Crystal, Case, Functional, Remark, Adsorption energy E_ads (negative = exothermic) [eV], Energy of adsorption from half an isolated N2 molecule [eV]
atomic N adsorbed on α-cristobalite SiO2(101) with 2.4 OSiMe3 and 2.4 OH per nm², coverage 0.61 per nm², ωB97M-V//r2SCAN+rVV10, "not checked against measurements; one of several forms of this termination; at best metastable, as a reacted form is lower in r2SCAN+rVV10", -0.13, 4.88